Task: estimate the PET-OMAD-S+D3(BJ) (machine-learned potential) result for CdCl2 in P-4m2.
Answer: formation enthalpy -1.07 eV/atom
Measurements on CdCl2 (R-3m) find a formation enthalpy of -391.5 kJ/mol (298 K).

Q: What does PBEsol+D3(BJ) give for ordered Cd0.25Hg0.75I2 in P-42m?
A: The CBM effective mass is 0.20 m_e.

Task: estimate the r2SCAN0 result for MnPO3 in C2/m.
Answer: calculated VBM–CBM gap 5.69 eV

Q: What does GGA-PBE give for ordered GaAs0.625Sb0.375 in Cm (+1% strain applied along the [001] axis)?
A: The atomic volume is 26.2 Å^3/atom.

Task: estimate the GGA-PBEsol result for rock salt silver chloride.
Answer: CBM effective mass 0.25 m_e
Experiment gives it an electron mass of 0.43 m_e.

Q: What does optB86b-vdW give for KCu3VS4 in P-43m?
A: The atomic volume is 21.2 Å^3/atom.

Q: What does GGA-PBEsol give for NdZn2Si2 in I4/mmm (with the lattice vectors of NdNi2Si2)?
A: The mean nearest-neighbour distance is 2.437 Å and the average nearest-neighbor distance at the 4-coordinate Zn site is 2.367 Å.

Task: estimate the PET-OMat-S (machine-learned potential) result for Fe2CoPd5 in P4/mmm (remark: without LO-TO splitting).
Answer: highest phonon wavenumber at q = 0 (without LO–TO splitting) 221 cm^-1

Q: What does DFT-LDA give for AgCuIn in P3m1?
A: The atomic volume is 16.6 Å^3/atom.

Q: What does MACE-MPA-0 (machine-learned potential) give for Zr3O in P6_322 (+1% (10-10) biaxial strain)?
A: The total energy per atom referenced to zero strain is 2.484 meV per atom and the average of the two in-plane principal stresses (tension taken as positive) is 2.156 GPa.

Task: estimate the PET-OMAD-S (machine-learned potential) result for zinc silicon nitride in R3m (-0.75% strain applied along the [11-20] axis).
Answer: frequency of the lowest Γ-point optical mode (negative values denote imaginary frequencies) 156.0 cm^-1

Q: What does GGA-PBE give for ordered PbS0.5Se0.5 in P4/mmm?
A: The atomic volume is 28.5 Å^3/atom.